DFT results

## hexagonal cobalt nickel arsenide (CoNiAs) (P-62m), (10-10) face, 20.8 Å film
HSE06 results
computed energy band gap: 0.00 eV

## Fe2P-type Pt$_2$Ge (P-62m), Pd$_\text{Pt}$ (10-fold site), 5.56% Pd
r2SCAN results
remark: doubtful
DOS within ~0.4 eV of E$_F$: 0.206 states/eV per atom